Computed values

Compound, Symmetry, Method, Result
orthorhombic rubidium phosphide Rb4P3, "Cmcm, No. 63", HSE06, calculated smallest direct gap 0.79 eV
Na2Se2O5, P21/m, HSE06, calculated smallest direct gap 4.05 eV; calculated band gap with SOC 4.00 eV